Simulation summary

diamond cubic silicon, substitutional As next to C in an interstitial position (As$_{\mathrm{Si}}$–C$_{\mathrm{i}}$), charge +1, C1 symmetry
functional: HSE06 at r²SCAN's lattice
mean distance from C to 2 Si neighbours (for the defect's C, 64-site cell, one k-point): 1.757 Å